Crystal & Symmetry & Functional & Remark & θD from elastic constants [K] \\
\hline
CaPb2SnS4 (calcium lead tin sulfide) & P2/m, monoclinic & r2SCAN & - & 270.8 \\
Mn-Fe compound Mn2Fe & C2/m, monoclinic & PBEsol & - & 668.4 \\
La3Au2As4 (lanthanum gold arsenide) & C2/m, monoclinic & PBEsol & - & 215.3 \\
HfTiTe3 (hafnium titanium telluride) & P2_1/m, monoclinic & PET-OMat-S (machine-learned potential) & - & 214.9 \\
CaPb4Te4Se & I4/m & PET-OMat-S (machine-learned potential) & - & 171.4 \\
AlAs2B2Sb & Cm, monoclinic & r2SCAN & doubtful: it relaxed to a cell whose proportions differ from the given one's by over 8% & 454.8 \\
BaSrCa4P4 (barium strontium calcium phosphide) & C2/m, monoclinic & r2SCAN & - & 314.4 \\
Pd-Cu-In compound PdCuIn4 & P4/mmm, tetragonal & PBEsol & doubtful & 239.9 \\
CuNaS4SnZn & I-4, tetragonal & PET-MAD-S 1.6 (machine-learned potential) & - & 262.1 \\
Ag2AsPRb4 & Amm2, orthorhombic & MACE-MPA-0 (machine-learned potential) & - & 151.9 \\
Ba-Zn-Al compound BaZn2Al & R-3m, rhombohedral & PBEsol & - & 238.7 \\
Sr-Zr-Pd compound SrZrPd2 & P4/mmm, tetragonal & PBEsol & - & 243.4 \\
V-Mo-Ru compound V3MoRu12 & Imm2, orthorhombic & r2SCAN & - & 477.2 \\
Ta-Au compound TaAu2 & Cmmm, orthorhombic & r2SCAN & - & 246.1 \\
Sc-Au-Ag compound ScAu8Ag2 & C2/m, monoclinic & PBEsol & - & 209.4 \\
F2O3Sr2Ti & P4/nmm, tetragonal & PBEsol & - & 416.0 \\
Cs3KHf4Te8 & R3m & PET-OMat-S (machine-learned potential) & - & 164.2 \\
CdSe2Te2Zn3 & R3m, rhombohedral & PBEsol & - & 221.2 \\
MgHfAs & Fmmm & r2SCAN & - & 310.4 \\
ordered MgTe0.25S0.75 & Cm, monoclinic & r2SCAN & - & 299.9 \\
RbZnP (rubidium zinc phosphide) & P6_3/mmc, hexagonal & PBEsol & - & 295.7 \\
Sc-Pt-Rh-In compound Sc2Pt7RhIn6 & Pm, monoclinic & PET-OMat-S (machine-learned potential) & - & 152.7 \\
ordered CoGe1.5Sn0.5 & Aem2, orthorhombic & PET-OMat-S (machine-learned potential) & - & 331.7 \\
Sr-Ag-In compound SrAgIn2 & R-3m, rhombohedral & PBEsol & - & 189.4 \\